Computed values

When the gas-phase reaction SiF3 → SiF2 + F is calculated with a collision-limit estimate on PBE0-D3(BJ) (remark: not checked against measurements), the log10 of the upper-bound first-order rate constant (s⁻¹) in the high-pressure limit at 200 °C is -31.4, the log10 of the upper-bound first-order rate constant (s⁻¹) in the high-pressure limit at 300 °C is -23.0 and the log10 of the upper-bound first-order rate constant (s⁻¹) in the high-pressure limit at 400 °C is -17.1.
When the gas-phase reaction MoF3Cl2 → MoF2Cl2 + F is calculated with a collision-limit estimate on r2SCAN-D4//PBE0-D3(BJ) (remark: not checked against measurements), the log10 of the upper-bound first-order rate constant (s⁻¹) in the high-pressure limit at 200 °C is -25.4, the log10 of the upper-bound first-order rate constant (s⁻¹) in the high-pressure limit at 300 °C is -18.0 and the log10 of the upper-bound first-order rate constant (s⁻¹) in the high-pressure limit at 400 °C is -12.8.
We ran a collision-limit estimate on CCSD(T)//PBE0-D3(BJ) on the gas-phase reaction Bi(iPr)Cl2 → BiCl2 + iPr (remark: not checked against measurements) and found that its log10 of the upper-bound first-order rate constant (s⁻¹) in the high-pressure limit at 200 °C is -2.5, its log10 of the upper-bound first-order rate constant (s⁻¹) in the high-pressure limit at 300 °C is 1.3 and its log10 of the upper-bound first-order rate constant (s⁻¹) in the high-pressure limit at 400 °C is 4.0.
When the gas-phase reaction Y(EtCp)3 → Y(EtCp)2 + EtCp is calculated with a collision-limit estimate on ωB97M(2)//PBE0-D3(BJ) (remark: not checked against measurements), the log10 of the upper-bound first-order rate constant (s⁻¹) in the high-pressure limit at 200 °C is -23.0, the log10 of the upper-bound first-order rate constant (s⁻¹) in the high-pressure limit at 300 °C is -15.3 and the log10 of the upper-bound first-order rate constant (s⁻¹) in the high-pressure limit at 400 °C is -9.9.
We ran a collision-limit estimate on ωB97M-V//PBE0-D3(BJ) on the gas-phase reaction SiCl2(thf) → SiCl2 + THF (thf: tetrahydrofuran) (remark: not checked against measurements) and found that its log10 of the upper-bound first-order rate constant (s⁻¹) in the high-pressure limit at 200 °C is 9.8, its log10 of the upper-bound first-order rate constant (s⁻¹) in the high-pressure limit at 300 °C is 11.3 and its log10 of the upper-bound first-order rate constant (s⁻¹) in the high-pressure limit at 400 °C is 12.4.
We ran a collision-limit estimate on PBE0-D3(BJ) on the gas-phase reaction TiBr(NMe2)3 → Ti(NMe2)3 + Br (remark: not checked against measurements) and found that its log10 of the upper-bound first-order rate constant (s⁻¹) in the high-pressure limit at 200 °C is -28.0, its log10 of the upper-bound first-order rate constant (s⁻¹) in the high-pressure limit at 300 °C is -20.1 and its log10 of the upper-bound first-order rate constant (s⁻¹) in the high-pressure limit at 400 °C is -14.6.
We ran a collision-limit estimate on r2SCAN-D4//PBE0-D3(BJ) on the gas-phase reaction Hf(CH2SiMe3)(NMe2)3 → Hf(NMe2)3 + CH2SiMe3 (remark: not checked against measurements) and found that its log10 of the upper-bound first-order rate constant (s⁻¹) in the high-pressure limit at 200 °C is -14.6, its log10 of the upper-bound first-order rate constant (s⁻¹) in the high-pressure limit at 300 °C is -8.4 and its log10 of the upper-bound first-order rate constant (s⁻¹) in the high-pressure limit at 400 °C is -4.1.
We ran a collision-limit estimate on ωB97M(2)//PBE0-D3(BJ) on the gas-phase reaction Mo(CO)5(PMe3) → Mo(CO)5 + PMe3 (remark: not checked against measurements) and found that its log10 of the upper-bound first-order rate constant (s⁻¹) in the high-pressure limit at 200 °C is -4.5, its log10 of the upper-bound first-order rate constant (s⁻¹) in the high-pressure limit at 300 °C is -0.5 and its log10 of the upper-bound first-order rate constant (s⁻¹) in the high-pressure limit at 400 °C is 2.2.